Simulation summary

a (114)-oriented La₃Ni₂B₂N₃ surface (space group I4/mmm, tetragonal) (no spin) was studied in r²SCAN, where its electron work function equals 2.2 eV.

Within r²SCAN, a (130)-oriented scandium digermanide surface (space group Cmcm, orthorhombic) is found to have an electron work function of 4.2 eV.

Within r²SCAN+rVV10, a (103)-oriented NiAu₃ surface (space group P4/mmm, tetragonal) is found to have an electron work function of 5.1 eV.

a (202̄3)-oriented NiAs-type titanium monoantimonide surface was studied in r²SCAN, where its electron work function equals 4.2 eV.

Within r²SCAN, a (001)-oriented α-Sr₂CrO₄ surface is found to have an electron work function of 3.0 eV.

a (001)-oriented HfZr₄C₄ surface (space group I4/m, tetragonal) was studied in r²SCAN, where its electron work function equals 3.5 eV.

a (023)-oriented Zr₄CoN₂ surface (space group Cmcm, orthorhombic) was studied in r²SCAN, where its electron work function equals 3.6 eV.

Within r²SCAN, a (101)-oriented YOsSi surface (space group Pnma, orthorhombic) is found to have an electron work function of 2.9 eV.

Within r²SCAN, a (011)-oriented ScCrC₂ surface (space group Pmmn, orthorhombic) is found to have an electron work function of 3.8 eV.

Within r²SCAN, a (311̄)-oriented Gd₅Te₇ surface (space group C2/m, monoclinic) is found to have an electron work function of 3.5 eV.

Within r²SCAN+rVV10, a (120)-oriented Nb₃Mo₃AlSn surface (space group Pmm2, orthorhombic) is found to have an electron work function of 4.2 eV.

Within r²SCAN, a (311)-oriented fcc calcium surface is found to have an electron work function of 2.8 eV. Experiment gives Ca (Fm-3m) a work function of 2.8 eV (polycrystal).